H₂IKS [Pmma] by r²SCAN+rVV10 -> computed least direct gap 4.41 eV, computed band gap with spin-orbit coupling 4.16 eV